TM predicts that Ru at the W position (Ru_W) in WAs2 in C2/m, No. 12 (1 in 12) (remark: doubtful: it includes the strain energy of another functional's geometry) has a substitution energy of -0.08 eV. AM05 predicts that Au at the Ni position (Au_Ni) (11-fold site) in VNi in Pnma, No. 62 (1 in 16) (remark: doubtful: it includes the strain energy of another functional's geometry) has a substitution energy of 0.85 eV. PBEsol predicts that Nb at the Si position (Nb_Si) in wurtzstannite Cu2ZnSiSe4 (1 in 4) has a substitution energy of 0.47 eV. HSE06 predicts that Ca at the K position (Ca_K) in KAg2AlF6 in R-3, No. 148 (1 in 4) (remark: doubtful: it includes the strain energy of another functional's geometry) has a substitution energy of -1.28 eV.